DFT results

AgAuS (space group Pbcm)
functional: GGA-PBEsol
ρ: 8.69 g/cm3
experiment: AgAuS (petrovskaite): density = 9.44 g/cm³ (X-ray density)

monoclinic CuAgTl₂S₂ (space group P2/m, monoclinic)
functional: optB86b-vdW
ρ: 7.41 g/cm3

monoclinic Cr₂LiO₄ (space group P2/m, monoclinic)
functional: r²SCAN
ρ: 4.70 g/cm3
energy above the convex hull of competing phases: 130 meV/atom
E_coh: 5.05 eV/atom
density of states at the Fermi level: 0.40 per eV per atom

tetragonal Ni₄EuLaP₄ (space group P4/mmm, tetragonal)
functional: r²SCAN
ρ: 7.04 g/cm3
energy above the convex hull of competing phases: 9 meV/atom
E_coh: 4.84 eV/atom
density of states at the Fermi level: 0.54 per eV per atom

Na2CdGeO4 (space group I-4)
functional: r²SCAN
ρ: 4.22 g/cm3
energy above the convex hull of competing phases: 17 meV/atom
E_coh: 4.07 eV/atom

orthorhombic Ni₅CaGe₃ (space group Cmcm, orthorhombic)
functional: r²SCAN
ρ: 7.01 g/cm3
energy above the convex hull of competing phases: -7 meV/atom
E_coh: 4.54 eV/atom
density of states at the Fermi level: 0.46 per eV per atom

orthorhombic NbNaO₃ (space group Pnma, orthorhombic)
functional: GGA-PBE
ρ: 4.50 g/cm3
energy above the convex hull of competing phases: 22 meV/atom
E_coh: 5.98 eV/atom
experiment: NbNaO3 (lueshite, Pbcm): density = 4.575 g/cm³ (X-ray density)

HgCoO2 (space group Fdd2)
functional: r²SCAN+U
ρ: 7.27 g/cm3
energy above the convex hull of competing phases: 147 meV/atom

tetragonal NpK₂O₄ (space group I4/mmm, tetragonal)
functional: GGA-PBE
ρ: 5.01 g/cm3
energy above the convex hull of competing phases: -74 meV/atom
E_coh: 5.25 eV/atom

10H-SiC (space group P3m1, trigonal)
functional: GGA-PBE
ρ: 3.13 g/cm3
energy above the convex hull of competing phases: 72 meV/atom
E_coh: 6.34 eV/atom
experiment: SiC (phase not stated): density = 3.211 g/cm³; SiC (β (cubic), F-43m): cohesive energy = 6.34 eV per atom

tetragonal AuKF₂ (space group I4₁/amd, tetragonal)
functional: r²SCAN
ρ: 5.77 g/cm3
E_coh: 3.24 eV/atom

Ti2Si (space group Pnma)
functional: GGA-PBE
ρ: 4.32 g/cm3
energy above the convex hull of competing phases: 63 meV/atom
E_coh: 5.66 eV/atom
density of states at the Fermi level: 1.26 per eV per atom